Within r2SCAN+rVV10, RP-structured Ba2ZrO4 (epitaxial (001) film, +2% in-plane biaxial strain, P42/ncm symmetry) (remark: not checked against measurements) is found to have a strain energy E_strain relative to the zero-stress cell of 66.7 meV per formula unit and an average in-plane stress (tensile positive) of 4.3 GPa.